Calculated properties

PbSn3O4 (Amm2), sheet, 1 layer by PBE+D3(BJ) (remark: doubtful) -> IP 4.6 eV
demicheleite-(Cl) (BiSCl), neutral Cl monovacancy, 24-atom cell by PBE+D4 (remark: doubtful) -> total spin moment per cell 0.327 μ_B, maximum spin magnetic moment on a single atom 0.091 μ_B
Al2 As1 Ga4 P3 Sb2 (#8) by SCAN (remark: doubtful: it includes the strain energy of another functional's geometry) -> alloy formation enthalpy from the Cm parent compounds Ga4Al2P3As3 and Ga4Al2P3Sb3 2.585 meV per atom
(1 0 0) Nb1 Ru2 Ta1 surface (#10), 13.5 Å film by r2SCAN meta-GGA -> DOS within ~0.2 eV of EF 0.511 states/eV per atom